Simulation summary

Formula & Case & Functional & Remark & Zinc-67 quadrupolar coupling C_Q [MHz] \\
\hline
InGaZnO₄ (amorphous) & Zn atom (bonded to 4 O; 3.55 Å from the defect) at an O vacancy holding one H (charge -1; as H on metal; the missing O was bonded to 2 Ga and 1 Zn; nearest metals Ga at 1.9 Å, Zn at 2.1 Å, Ga at 2.7 Å, Ga at 3.1 Å and Zn at 3.4 Å) & HSE06 on r²SCAN geometries & such values missed their lab check; a learned potential made the glass; it may ionize in a larger cell; metals trap two of the electrons, and in HSE06 such forms are almost never as stable as charge +1 & 32.3 \\